{"formula": "MgGeP2", "sg": "P-4m2", "xc": "a fit to the RPA's screening (on r2SCAN's bands)", "range-separation parameter μ [Å⁻¹]": 1.20}
{"formula": "Sn2YLaO7", "sg": "Imma", "xc": "r²SCAN", "modulus of rigidity (G) [GPa]": 93, "elastic modulus (E) [GPa]": 238}
{"formula": "alpha-silver gallium oxide", "case": "(01-12) surface", "xc": "r²SCAN", "surface energy γ [J m-2]": 0.82}
{"formula": "MgSnB2O6", "sg": "R-3", "xc": "DD-r2SCANH with spin-orbit coupling", "lowest direct band-to-band transition energy minus band gap in DD-r2SCANH [eV]": 0.09}
{"formula": "CsRbAgCuO2", "sg": "P4/mmm", "case": "temperature: 300", "xc": "Boltzmann equation in PET-MAD, on a structure that the potential relaxed and DFT didn't", "mean lattice thermal conductivity κL at 300 K (BTE, machine learning potential) [W/mK]": 0.75, "MLIP-BTE lattice thermal conductivity κL in the best-conducting direction at 300 K [W/mK]": 0.82, "phonon thermal conductivity κph in the direction where it is lowest, from the Boltzmann equation with an ML potential at 300 K [W/mK]": 0.71, "ratio of maximum to minimum directional lattice thermal conductivity at 300 K from the Boltzmann transport equation with a machine learning interatomic potential": 1.15, "κL,avg (300 K, isotopically pure, BTE, MLIP) [W/mK]": 0.75, "mean relative phonon linewidth at 300 K (BTE, machine-learning potential) [%]": 5.70}
{"formula": "Sn3In14Mg3Y4N24", "sg": "P3", "xc": "HSEsol", "calculated density [g/cm^3]": 6.39, "energy relative to competing phases [meV per atom]": 51}
{"formula": "ZnHfN2", "sg": "P3m1", "xc": "r²SCAN", "theoretical minimum direct energy gap [eV]": 2.93}
{"formula": "Li3N (lithium nitride)", "sg": "Pm-3m", "case": "temperature: 600, bands: hse06, doping: 21", "xc": "Boltzmann transport at a constant relaxation time (r2SCAN's bands fitted to HSE06's, with spin-orbit coupling)", "power factor S²σ at optimal hole doping at 600 K for a relaxation time of 10 fs [μW/(cm K²)]": 41.6, "maximum p-type power factor along the best axis at 600 K (τ = 10 fs) [μW/(cm K²)]": 41.6, "thermoelectric power factor (PF) anisotropy ratio, best/worst axis, with hole doping optimised for the best axis (T = 600 K)": 1.0}